Simulation summary

formula & symmetry & method & density of states N(E) averaged over approximately E$_{F}$ ± 0.2 eV [states/eV per atom] \\
\hline
ordered PdGe$_{0.25}$Si$_{0.75}$ & #6 & r2SCAN & 0.222 \\